crystal; space group; case; method; remark; result; observed
ZrCuSiAs; P4/nmm, no. 129; neutral antisite silicon on the copper sublattice, 32-atom cell, from the pure elements; optB86b-vdW; doubtful: it includes the strain energy of another functional's geometry; defect formation energy 2.07 eV; -
wurtzite MgO(11-20) surface; -; 16.5 Å film; r²SCAN+D4; -; electron affinity 1.99 eV; MgO (rocksalt, Fm-3m): electron affinity 0.85 eV (300 K)
IrO2(110) surface; Pa-3, no. 205; 5.2 Å film; PBE; doubtful: the cells may differ in a second way, such as a distortion that only some of them made, so their differences needn't come from the stated change; work function 5.36 eV; -
ordered Zr0.5Ti0.5O2(100) surface; Pmma, no. 51; 5.8 Å film; r2SCAN; -; electron affinity 4.05 eV; -
TiMoSi2; Pmn21; -; PET-OMat-S (machine-learned potential); -; min. optical phonon freq. at Γ (imag. as negative) 166.0 cm^-1; -
InAlPAs(11-20) surface; P3m1, no. 156; 8.1 Å film; PBE+D3(BJ); doubtful: it includes the strain energy of another functional's geometry; surface energy per unit area 0.68 J m⁻²; -
AgFeGa4Se8; C2, no. 5; neutral vacant selenium site (site 2 of 4), 28-atom cell, from the pure elements; PET-OMat-S (machine-learned potential); -; defect formation energy 1.86 eV; -
rhombohedral MoS2; -; 2D form, 5 layers; non-SCC DFTB+LJ (tight binding); -; calculated direct band gap 2.199 eV; -
IrPt3Ag4; P-6m2, no. 187; -; PET-OMat-S (machine-learned potential); -; θ_D^el 254.1 K; -
FeI2; -; 2D form, under +0.5% of biaxial strain in its plane; MS2; not the ground state; work function 5.23 eV; -
C15 HfNi2; Fd-3m; Zr substituting for Hf, 1 in 8; PBEsol; -; DOS within ~0.4 eV of E_F 0.782 states/eV per atom; -
ordered KCl0.75Br0.25; R-3m, no. 166; neutral vacant bromine site, under +1% of biaxial strain in the (0001) plane ({111} on the underlying cubic axes), 32-atom cell; PBE; doubtful; net magnetic moment of the simulation cell (spin only) 0.959 μB; -
Hf3TiCN3; P4mm, no. 99; -; r²SCAN+rVV10; -; DOS within ~0.2 eV of E_F 0.314 states/eV per atom; -
InScO3; C2/m; (100) surface, 11.6 Å film; vdW-DF-C09; doubtful: it includes the strain energy of another functional's geometry; surface energy per unit area 1.34 J m⁻²; -
Ga5AlP3As3; P1; neutral P vacancy (site 2 of 3), 36-atom cell, from the pure elements; MACE-MPA-0 (machine-learned potential); -; defect formation energy 2.85 eV; -
SiO2; -; (001) surface slab, about 9 Å thick, with Se for the outermost O; LDA; -; calculated band gap E_g 2.19 eV; -
HfMo2; Fd-3m, no. 227; rhenium dopant on a molybdenum site, 1 in 16; revPBE; doubtful: it includes the strain energy of another functional's geometry; ΔE_sub -0.50 eV; -
B1 BaSe(110) surface; -; 6.9 Å film; HSE06@PBE; -; ionisation energy 4.08 eV; BaSe (cubic, Fm-3m): ionisation energy 4.7 eV (298 K, photoelectric threshold)
RhNiAs(001) surface; P4/nmm, no. 129; 12.2 Å film; PET-MAD-S 1.6 (machine-learned potential); -; surface energy per unit area 1.50 J m⁻²; -
TiIrSi2(010) surface; Pmc21, no. 26; 9.3 Å film; PBE; -; work function 4.73 eV; -
Al4P2AsSb; Cm, no. 8; -; PBEsol; doubtful: it includes the strain energy of another functional's geometry; formation energy from the elements -0.37 eV per atom; -
Au2SO4; Fddd, no. 70; -; PBE+D3(BJ); -; formation energy from the elements -0.58 eV per atom; -
YScN2; C2/m; (010) surface, 6.6 Å film; HSEsol; -; calculated band gap E_g 1.90 eV; -
WMoSi4; P2; -; PBEsol; -; "length of lattice vector a 4.579 angstrom; cell parameter along the b axis 6.593 angstrom; c-axis lattice parameter 7.937 angstrom"; -
Al2In3GaSe6; -; 2D form; PBE+D3(BJ); doubtful: it includes the strain energy of another functional's geometry; mixing enthalpy ΔH_mix with respect to In5GaSe6 and Al5GaSe6 in the same 2D structure -6.556 meV per atom; -
β-Si3N4(0001) surface; -; 4.4 Å film; PBEsol; -; electron affinity 4.64 eV; Si3N4 (amorphous): electron affinity 2.1 eV
In4TeSe2S; Pm; -; PBE+D3(BJ); -; bulk modulus 25 GPa; -
In2AlN3; Cmc21; (100) surface, 10.3 Å film; PBE; -; calculated band gap E_g 0.78 eV; -
Sr2PdZnSi6; Cm, no. 8; -; PBE; doubtful; DOS within ~0.2 eV of E_F 0.243 states/eV per atom; -
Ge2Si; Pmn21, no. 31; neutral antisite silicon on the germanium sublattice (next to 4 Ge), 24-atom cell, Ge-rich; LDA; doubtful: it includes the strain energy of another functional's geometry; defect formation energy -0.04 eV; -
MnZn(110) surface; Pm-3m, no. 221; 10.4 Å film; PBEsol; -; work function 4.77 eV; -
Ga4AlP5; R3m; (11-20) surface, 3.9 Å film; HSE03; -; calculated band gap E_g 2.44 eV; -